First-principles data

Formula; Symmetry; System; Theory; Remark; Result; experimental value
BaHfO2S; No. 99; neutral hafnium vacancy, supercell of 30 atoms; r²SCAN; -; "total spin moment per cell 3.999 Bohr magnetons; largest on-site spin moment 0.860 Bohr magnetons"; -
Mn5Pt3Ni4; No. 6; -; PET-OMat-S (machine-learned potential); not the ground state; formation energy per atom -0.17 eV atom⁻¹; -
Ta3Mo3Al2C4; P3m1; -; rev-vdW-DF2; -; density of states within about 0.4 eV of the Fermi energy 0.424 states/eV per atom; -
GaAlAsP; No. 6; -; rev-vdW-DF2; -; "calculated max. energy gap near E_F 1.119 eV; calculated E_LUMO − E_HOMO 1.119 eV"; -
Si2CGe; R3m; (11-20) surface, 5.0 Å film; CHGNet 0.3.0 (machine-learned potential); -; surface energy σ 0.78 J m-2; -
PtNi5; No. 12; -; SevenNet-l3i5 (machine-learned potential); -; lowest optical-branch frequency at the BZ center (negative for an imaginary mode) 75.27 cm-1; -
CSi2(11-20) surface; No. 156; 6.4 Å thick; Tersoff (force field); -; surface energy σ 1.73 J m-2; -
CdZnS2; R3m; -; HSE06@PBE; -; calculated minimum direct band gap 2.213 eV; -
monoclinic copper germanium sulphide(010) surface; -; 16.7 Å thick; r²SCAN; -; EA 4.60 eV; -
body-centered cubic gold(110) surface; -; 6.9 Å thick; PBE+rVV10L; doubtful: it includes the strain energy of another functional's geometry; surface energy σ 1.07 J m-2; Au (fcc, Fm-3m): mean surface energy 1.4 J/m² (solid surface tension)
La3AgAu3Sn4; No. 8; -; PET-MAD-S 1.6 (machine-learned potential); -; incompressibility 68 GPa; -
Fe3CoPdNi; Amm2; (010) surface, 5.3 Å film; LDA; -; "density of states within about 0.2 eV of the Fermi energy 1.085 states/eV per atom; spin polarisation near the Fermi level -58.73 %; largest on-site spin moment 2.885 Bohr magnetons"; -
WMoO6; No. 11; substitutional nitrogen on the oxygen site (site 6 of 6), 4.17% N doping; rev-vdW-DF2; -; "a-axis length 3.874 Å; b lattice parameter 3.739 Å; cell parameter along the c axis 14.14 Å; avg. dopant–NN distance (2 neighbors) 1.962 Å; lattice volume change on a per-atom basis 0.416 %"; -
Ga3As2Sb(100) surface; No. 44; 4.1 Å thick; HSE06@PBE; -; EA 3.41 eV; -
Li2TaNbO6; R3; neutral Nb vacancy, 40-atom cell; GGA-PBEsol; -; "total spin moment per cell 5 Bohr magnetons; largest on-site spin moment 0.827 Bohr magnetons"; -
Re2RuPtSi2; No. 31; neutral silicon vacancy (next to 3 Pt, 5 Re and 1 Ru), supercell of 24 atoms; GGA-PBEsol; -; "average outward displacement of the defect's nearest neighbors -0.123 Å; displacement d_max of the most displaced host atom 0.517 Å"; -
Sn2SSe3; Pm; sheet, 2 layers; LDA; -; calculated band gap 0.58 eV; -
Sb2O3; Pccn; (001) surface, 10.8 Å film; GGA-PBEsol; -; calculated minimum direct band gap 2.067 eV; bulk Sb2O3 (orthorhombic, Pccn): optical gap 3.3 eV
TiWAl(001) surface; No. 42; 20.9 Å thick; GGA-PBEsol; -; WF 4.53 eV; -
Ba3Pb7Ge2; No. 12; -; PET-OMAD-S (machine-learned potential); -; "Hill shear modulus 13.25 GPa; Young's modulus E in the Hill approximation 34.73 GPa; maximum zone-centre vibrational frequency of the computational cell 153.3 cm-1; polycrystalline Poisson's ratio ν (Hill average) 0.311; polycrystalline longitudinal sound velocity 2.329 km/s; transverse sound velocity v_t of the polycrystalline aggregate 1.220 km/s"; -
Li3Ga2; R-3m; (0001) surface, 13.8 Å film; r2SCAN+D3(BJ); -; WF 4.42 eV; -
SrCl2 (strontium dichloride); No. 58; (010) surface, 16.6 Å thick; r2SCAN+D3(BJ); doubtful: it includes the strain energy of another functional's geometry; surface energy σ 0.36 J m-2; -
Hf2Zr2S3Se5; No. 156; -; MACE-MPA-0+D3(BJ) (machine-learned potential); -; formation energy per atom -1.48 eV atom⁻¹; -
Cs2HgO2(110) surface; No. 139; 12.8 Å thick; GGA-PBE; -; EA 1.47 eV; -
WMo2VS8; Pmm2; As substituting for S (next to 1 Mo and 2 W), 12.5% As; r2SCAN+rVV10; doubtful; density of states within about 0.4 eV of the Fermi energy 0.458 states/eV per atom; -
D022 ZrAl3; I4/mmm; (100) surface, 7.9 Å film; GGA-PBE; -; "mean nearest-neighbour (NN) spacing 2.781 Å; height difference between the highest and lowest nuclei in the film 6.030 Å; smallest interatomic separation 2.760 Å"; -
AuCo2NiSn4; P2/m; -; GGA-PBE; doubtful: it includes the strain energy of another functional's geometry; mixing enthalpy with respect to P2/m AuNi3Sn4 and P2/m AuCo3Sn4 -2.308 meV atom⁻¹; -
rutile hafnium(IV) oxide(001) surface; No. 136; 6.4 Å thick; HSE06@PBE; -; calculated band gap 5.86 eV; bulk HfO2 (phase not stated): band gap 5.5 eV (bulk)
Sn3Ge4Si3; No. 8; neutral antisite germanium on the tin sublattice (site 2 of 3), supercell of 30 atoms; HSEsol; -; "calculated max. energy gap near E_F 0.820 eV; calculated E_LUMO − E_HOMO 0.820 eV"; -
GeSiN2O; Cm; (010) surface, 4.5 Å film; GGA-PBEsol; -; surface energy σ 2.14 J m-2; -
Zn6S4TeSe; R3; -; Stillinger-Weber (force field); -; mixing enthalpy with respect to R3 Zn3S2Se and R3 Zn3S2Te 1.592 meV atom⁻¹; -
LiSiNO; Pca21; Ag substituting for Li, 1 in 8; GGA-PBEsol; -; substitution energy 3.85 eV; -